Calculated properties

wurtzite AlP (P63mc), (10-10) surface, 13.5 Å film by vdW-DF-cx (remark: doubtful: it includes the strain energy of another functional's geometry) -> surface energy 1.0 J/m²